Simulation summary

Crystal	Symmetry	System	Functional	Remark	Result
Ti3Nb2N5	Immm	-	GGA-PBEsol	-	near-Fermi-level density of states (DOS, window half-width ≈ 0.2 eV) 0.443 states/eV per atom
La₃Sc	P6₃/mmc	(0001) facet, d_slab = 8.5 Å	LDA	-	near-Fermi-level density of states (DOS, window half-width ≈ 0.2 eV) 2.068 states/eV per atom
D019 MoCo₃	-	(0001) facet, d_slab = 4.1 Å	r²SCAN	doubtful	near-Fermi-level density of states (DOS, window half-width ≈ 0.2 eV) 0.903 states/eV per atom; degree of spin polarisation around EF -28.11 %; highest spin magnetic moment among all atomic sites 1.335 Bohr magnetons
W₄Mo₃	I4/mmm	(110) facet, d_slab = 11.1 Å	GGA-PBEsol	doubtful	near-Fermi-level density of states (DOS, window half-width ≈ 0.2 eV) 0.811 states/eV per atom
Pd2PtCo3O6	-	(100) film, about 13 Å thick (on the ordered crystal's own axes)	LDA	-	near-Fermi-level density of states (DOS, window half-width ≈ 0.2 eV) 0.448 states/eV per atom
MnFe	-	slab cut parallel to the (101) plane, thickness ≈ 8 Å, indexed as {111} in the underlying cubic cell, Pt substituted for the outermost Mn	GGA-PBE	doubtful: the cells may be in different spin or electronic states, so their differences needn't come from the stated change	near-Fermi-level density of states (DOS, window half-width ≈ 0.2 eV) 1.116 states/eV per atom
Al₂CS	R3̄m	(112̄0) facet, d_slab = 4.8 Å	rev-vdW-DF2	-	near-Fermi-level density of states (DOS, window half-width ≈ 0.2 eV) 0.282 states/eV per atom
Rh3Al	P63/mmc	-	GGA-PBEsol	-	near-Fermi-level density of states (DOS, window half-width ≈ 0.2 eV) 0.812 states/eV per atom